Simulation summary

Calculations on the O_i^0 defect in CaZn4Ge3 in P4/mmm (32-atom supercell) with optB86b-vdW (remark: doubtful) yield an electronic density of states near the Fermi level (within about 0.4 eV) of 0.204 states/eV per atom.

Calculations on Al substituting for Zn in Sr4Zn in Pm-3m (1 in 8) with PBEsol yield an energy of substitution of 0.47 eV.

Calculations on VCd3Ga3 in R-3m with GAM yield an average volume per atom of 19.9 Å³/atom.

Calculations on a neutral Sc vacancy (10-fold site) in Sc3Si5 in P1 (32-atom cell) with HSE06 yield an electronic density of states near the Fermi level (within about 0.4 eV) of 0.280 states/eV per atom.

Calculations on a sheet of Mn2CoO6 with HSE06 yield an ionisation energy of 9.56 eV.

With PBEsol, we obtain for Ti5Ni3 in Im-3m (remark: doubtful: the average over energy may be far from the value at the Fermi level itself, and can even change the other way) an electronic density of states near the Fermi level (within about 0.4 eV) of 1.472 states/eV per atom.

Calculations on an ultrathin sheet of ordered In0.25Ga0.75Se0.75S0.25 in Pm (layer count 1) with rev-vdW-DF2 yield an electron effective mass of 0.18 m0.

Calculations on MnCoFe6Pt2Ni6 in Cm with PBEsol+DMFT yield a largest paramagnetic-state d-shell local moment at long times of 3.257 μ_B and a maximum instantaneous local moment of a d shell of 3.494 μ_B.